Relaxed structures from a DFT study of Hf on Al's site next to a vacancy of Al in Al2O3 (R-3c)

They can include metastable forms, forms that only their symmetry keeps from distorting, and reference structures, such as a clean host or a free molecule. Many lattices were held, and may come from another functional. Learned potentials proposed many of the starting structures, and made any amorphous part.

A supercell with the defect (74 Al, 1 Hf and 114 O atoms, charge +1, net moment 3 μB), relaxed in HSE06:
189
Lattice="4.7596 10.9917 -4.3321 7.1393 -9.6178 -4.3321 -11.8989 -1.374 -4.3321" pbc="T T T"
Al 0.009 -0.011 -11.094
Al 0.012 -2.76 -10.614
Al -2.372 1.368 -10.586
Al 2.385 1.372 -10.597
O -0.917 -4.128 -9.767
O -3.105 -2.856 -9.765
O 1.658 -2.857 -9.76
O -0.699 -1.272 -9.819
O -3.33 0.001 -9.761
O 1.466 0.004 -9.752
O -0.712 1.286 -9.773
O 1.663 2.863 -9.751
O -0.929 4.131 -9.772
O -3.117 5.389 -9.751
O -3.107 -5.377 -9.748
O 4.03 -1.256 -9.747
O 6.21 0.004 -9.738
O 4.023 1.265 -9.743
O -3.098 2.845 -9.706
Al -2.332 -1.377 -8.986
Al 0.031 2.749 -8.955
Al -4.777 2.767 -8.968
Al -4.752 -5.488 -8.903
Al -0.011 -5.487 -8.903
Al 2.383 -1.371 -8.906
Al 7.136 -1.372 -8.91
Al 4.748 2.748 -8.903
Al -2.382 6.889 -8.907
Al -4.816 -0.068 -8.506
Al 0.023 0.01 -8.457
Al -2.421 4.186 -8.47
Al -4.753 -8.241 -8.416
Al -2.377 -4.119 -8.429
Al 2.371 -4.104 -8.449
Al 4.754 -0.001 -8.42
Al 9.523 -0.005 -8.419
Al 2.377 4.12 -8.431
Al -4.756 8.248 -8.427
O -1.617 -0.131 -7.774
O -3.833 -9.619 -7.584
O -6.412 -8.354 -7.579
O -1.662 -8.35 -7.579
O -4.029 -6.753 -7.576
O 0.719 -6.75 -7.571
O -6.217 -5.489 -7.59
O -1.458 -5.492 -7.581
O 3.296 -5.514 -7.616
O -4.029 -4.23 -7.581
O 0.742 -4.245 -7.59
O 5.514 -4.217 -7.566
O -1.61 -2.665 -7.627
O -6.418 -2.638 -7.583
O 3.115 -2.644 -7.588
O 7.878 -2.632 -7.583
O -3.898 -1.385 -7.631
O 0.932 -1.38 -7.591
O 5.682 -1.378 -7.587
O 10.449 -1.386 -7.596
O -6.424 -0.116 -7.589
O 3.107 -0.114 -7.577
O 7.866 -0.113 -7.585
O -4.258 1.49 -7.597
O 0.715 1.483 -7.573
O 5.476 1.489 -7.588
O 10.247 1.486 -7.578
O -6.199 2.715 -7.578
O 3.287 2.752 -7.577
O 8.064 2.758 -7.575
O -1.358 2.918 -7.597
O -4.021 3.989 -7.56
O 0.68 3.996 -7.585
O 5.479 4.016 -7.578
O -6.4 5.594 -7.595
O -1.658 5.614 -7.585
O 3.096 5.602 -7.581
O -3.835 6.87 -7.589
O 0.916 6.861 -7.572
O -6.398 8.123 -7.601
O -1.656 8.137 -7.575
O -4.028 9.732 -7.58
Al -7.123 -6.864 -6.763
Al 0.026 -2.774 -6.762
Al 7.132 1.379 -6.777
Al -2.38 -6.862 -6.742
Al 2.361 -6.875 -6.707
Al -4.779 -2.762 -6.735
Al 4.759 -2.741 -6.735
Al 9.529 -2.748 -6.742
Al -7.158 1.353 -6.72
Al 2.371 1.371 -6.734
Al -4.752 5.505 -6.747
Al -0.011 5.484 -6.73
Al 4.748 5.496 -6.749
Al -2.387 9.624 -6.727
Al -4.757 -5.488 -6.261
Al -0.005 -5.496 -6.255
Al -7.14 -1.375 -6.258
Al 2.375 -1.378 -6.259
Al 7.138 -1.378 -6.268
Al 4.745 2.745 -6.266
Al -9.523 2.753 -6.254
Al -2.378 6.887 -6.26
Al 2.37 6.869 -6.26
Al 7.136 6.878 -6.273
Al 2.387 -9.607 -6.216
Al 4.791 -5.519 -6.22
Hf -2.362 -1.071 -6.223
Al -0.047 2.632 -6.185
Al -4.799 2.772 -6.233
O 4.033 -9.734 -5.389
O 1.64 -8.127 -5.384
O 6.413 -8.132 -5.403
O -0.926 -6.865 -5.412
O 3.836 -6.86 -5.395
O -3.113 -5.611 -5.409
O 1.655 -5.607 -5.419
O 6.427 -5.606 -5.398
O -5.503 -4.011 -5.418
O -0.725 -4.004 -5.418
O 4.037 -4.029 -5.43
O -3.335 -2.768 -5.402
O 1.483 -2.771 -5.424
O -8.063 -2.746 -5.417
O 6.218 -2.745 -5.415
O -10.243 -1.49 -5.403
O -5.501 -1.476 -5.401
O -0.597 -1.482 -5.371
O 4.026 -1.499 -5.418
O -7.874 0.112 -5.414
O 1.671 0.112 -5.401
O 6.378 0.103 -5.444
O -10.437 1.379 -5.408
O -5.723 1.405 -5.392
O 3.836 1.376 -5.415
O -7.879 2.646 -5.414
O 1.644 2.625 -5.405
O 6.398 2.637 -5.444
O -0.726 4.213 -5.411
O 4.033 4.233 -5.41
O -5.504 4.252 -5.425
O -3.293 5.522 -5.409
O 1.458 5.485 -5.416
O 6.214 5.502 -5.419
O -0.728 6.748 -5.412
O 4.03 6.756 -5.428
O 6.416 8.349 -5.422
O 1.65 8.35 -5.414
O 3.836 9.611 -5.406
O -3.297 0.291 -5.253
O -0.915 1.338 -5.298
O -3.241 2.804 -5.191
Al 4.762 -8.243 -4.566
Al -2.38 -4.124 -4.571
Al 2.393 -4.128 -4.582
Al -9.523 -0.002 -4.574
Al 4.732 -0.014 -4.578
Al 2.379 4.111 -4.573
Al 4.765 8.243 -4.585
Al -4.861 0.029 -4.485
Al 0.059 0.031 -4.497
Al -2.308 4.24 -4.515
Al 2.375 -6.871 -4.08
Al 0.029 -2.755 -4.08
Al -4.765 -2.748 -4.076
Al 4.763 -2.748 -4.094
Al -7.171 1.401 -4.079
Al -2.372 1.386 -4.086
Al 2.397 1.378 -4.084
Al 0.039 5.507 -4.084
Al 4.746 5.505 -4.111
O 0.928 -4.132 -3.252
O -1.65 -2.856 -3.26
O 3.113 -2.866 -3.254
O 3.115 5.38 -3.255
O 3.112 -5.39 -3.238
O -4.054 -1.266 -3.214
O 0.744 -1.267 -3.222
O -6.249 0.021 -3.226
O -1.462 -0.016 -3.225
O 3.305 -0.004 -3.248
O -4.048 1.283 -3.165
O 0.763 1.257 -3.205
O -1.641 2.882 -3.215
O 3.113 2.862 -3.247
O 0.93 4.122 -3.243
Al -2.388 -1.377 -2.39
Al 2.388 -1.376 -2.4
Al 0.014 2.743 -2.393
Al 0 -0.008 -1.893

A supercell with the defect (74 Al, 1 Hf and 114 O atoms, charge +1, net moment 1 μB), relaxed in HSE06:
189
Lattice="4.7596 10.9917 -4.3321 7.1393 -9.6178 -4.3321 -11.8989 -1.374 -4.3321" pbc="T T T"
Al 0.009 -0.011 -11.094
Al 0.012 -2.761 -10.614
Al -2.372 1.367 -10.586
Al 2.385 1.372 -10.597
O -0.917 -4.128 -9.767
O -3.105 -2.856 -9.765
O 1.658 -2.857 -9.76
O -0.699 -1.272 -9.819
O -3.33 0.001 -9.762
O 1.466 0.004 -9.752
O -0.712 1.286 -9.773
O 1.663 2.863 -9.751
O -0.929 4.13 -9.772
O -3.117 5.389 -9.751
O -3.107 -5.377 -9.748
O 4.03 -1.256 -9.747
O 6.21 0.004 -9.738
O 4.023 1.265 -9.743
O -3.098 2.845 -9.706
Al -2.332 -1.378 -8.987
Al 0.03 2.748 -8.955
Al -4.778 2.766 -8.969
Al -4.752 -5.488 -8.903
Al -0.011 -5.488 -8.903
Al 2.383 -1.371 -8.906
Al 7.136 -1.373 -8.91
Al 4.748 2.748 -8.903
Al -2.382 6.889 -8.907
Al -4.815 -0.069 -8.507
Al 0.023 0.01 -8.457
Al -2.421 4.186 -8.47
Al -4.753 -8.241 -8.416
Al -2.376 -4.119 -8.429
Al 2.371 -4.104 -8.449
Al 4.754 -0.001 -8.421
Al 9.523 -0.006 -8.419
Al 2.377 4.12 -8.432
Al -4.756 8.248 -8.427
O -1.617 -0.131 -7.774
O -3.833 -9.619 -7.584
O -6.412 -8.354 -7.579
O -1.662 -8.35 -7.579
O -4.029 -6.753 -7.576
O 0.72 -6.75 -7.571
O -6.217 -5.489 -7.59
O -1.458 -5.493 -7.581
O 3.296 -5.514 -7.616
O -4.029 -4.23 -7.581
O 0.742 -4.245 -7.591
O 5.514 -4.217 -7.566
O -1.61 -2.665 -7.627
O -6.418 -2.638 -7.583
O 3.115 -2.644 -7.588
O 7.878 -2.632 -7.583
O -3.898 -1.385 -7.632
O 0.932 -1.38 -7.591
O 5.682 -1.378 -7.587
O 10.449 -1.386 -7.596
O -6.424 -0.116 -7.589
O 3.107 -0.114 -7.577
O 7.866 -0.113 -7.586
O -4.258 1.49 -7.598
O 0.715 1.483 -7.573
O 5.476 1.489 -7.588
O 10.247 1.486 -7.578
O -6.199 2.715 -7.578
O 3.287 2.752 -7.577
O 8.064 2.757 -7.575
O -1.357 2.918 -7.597
O -4.021 3.989 -7.56
O 0.68 3.996 -7.585
O 5.479 4.016 -7.578
O -6.4 5.594 -7.595
O -1.658 5.614 -7.585
O 3.096 5.601 -7.582
O -3.834 6.87 -7.589
O 0.916 6.86 -7.572
O -6.398 8.123 -7.601
O -1.656 8.137 -7.575
O -4.028 9.732 -7.58
Al -7.123 -6.865 -6.763
Al 0.026 -2.775 -6.762
Al 7.132 1.378 -6.777
Al -2.38 -6.862 -6.743
Al 2.361 -6.875 -6.707
Al -4.78 -2.763 -6.735
Al 4.759 -2.741 -6.735
Al 9.529 -2.748 -6.742
Al -7.157 1.353 -6.72
Al 2.371 1.37 -6.735
Al -4.752 5.505 -6.747
Al -0.011 5.484 -6.73
Al 4.748 5.496 -6.749
Al -2.387 9.624 -6.727
Al -4.757 -5.489 -6.261
Al -0.005 -5.496 -6.256
Al -7.14 -1.375 -6.258
Al 2.375 -1.378 -6.259
Al 7.138 -1.379 -6.269
Al 4.745 2.745 -6.266
Al -9.522 2.753 -6.254
Al -2.378 6.887 -6.26
Al 2.37 6.869 -6.26
Al 7.136 6.878 -6.273
Al 2.387 -9.607 -6.216
Al 4.791 -5.519 -6.219
Hf -2.362 -1.072 -6.223
Al -0.047 2.632 -6.185
Al -4.799 2.772 -6.234
O 4.033 -9.734 -5.39
O 1.64 -8.128 -5.384
O 6.413 -8.132 -5.403
O -0.926 -6.865 -5.412
O 3.836 -6.86 -5.395
O -3.113 -5.611 -5.409
O 1.655 -5.607 -5.419
O 6.427 -5.606 -5.398
O -5.503 -4.011 -5.418
O -0.725 -4.004 -5.418
O 4.038 -4.029 -5.429
O -3.335 -2.769 -5.402
O 1.483 -2.771 -5.424
O -8.063 -2.746 -5.417
O 6.219 -2.745 -5.415
O -10.243 -1.49 -5.403
O -5.501 -1.476 -5.401
O -0.597 -1.483 -5.371
O 4.026 -1.499 -5.418
O -7.874 0.112 -5.414
O 1.671 0.112 -5.401
O 6.378 0.103 -5.444
O -10.437 1.379 -5.408
O -5.722 1.405 -5.393
O 3.836 1.376 -5.415
O -7.879 2.646 -5.414
O 1.644 2.625 -5.405
O 6.398 2.637 -5.444
O -0.727 4.213 -5.412
O 4.033 4.233 -5.411
O -5.503 4.252 -5.425
O -3.293 5.522 -5.409
O 1.458 5.485 -5.416
O 6.214 5.502 -5.419
O -0.728 6.748 -5.412
O 4.03 6.755 -5.428
O 6.416 8.349 -5.422
O 1.65 8.35 -5.414
O 3.836 9.611 -5.406
O -3.296 0.29 -5.252
O -0.914 1.338 -5.298
O -3.24 2.805 -5.191
Al 4.762 -8.244 -4.566
Al -2.38 -4.124 -4.571
Al 2.393 -4.129 -4.582
Al -9.523 -0.002 -4.573
Al 4.732 -0.014 -4.578
Al 2.379 4.11 -4.573
Al 4.765 8.243 -4.585
Al -4.86 0.029 -4.485
Al 0.059 0.031 -4.498
Al -2.308 4.24 -4.515
Al 2.375 -6.871 -4.08
Al 0.029 -2.755 -4.08
Al -4.764 -2.748 -4.076
Al 4.763 -2.748 -4.094
Al -7.171 1.4 -4.08
Al -2.372 1.386 -4.086
Al 2.397 1.378 -4.084
Al 0.039 5.507 -4.084
Al 4.746 5.505 -4.111
O 0.928 -4.132 -3.252
O -1.65 -2.857 -3.26
O 3.113 -2.866 -3.254
O 3.115 5.38 -3.255
O 3.112 -5.39 -3.238
O -4.054 -1.266 -3.214
O 0.744 -1.267 -3.222
O -6.249 0.021 -3.227
O -1.461 -0.016 -3.225
O 3.305 -0.004 -3.248
O -4.048 1.283 -3.166
O 0.763 1.257 -3.204
O -1.64 2.882 -3.215
O 3.113 2.862 -3.247
O 0.93 4.122 -3.243
Al -2.388 -1.377 -2.391
Al 2.388 -1.376 -2.4
Al 0.015 2.743 -2.393
Al 0 -0.008 -1.893
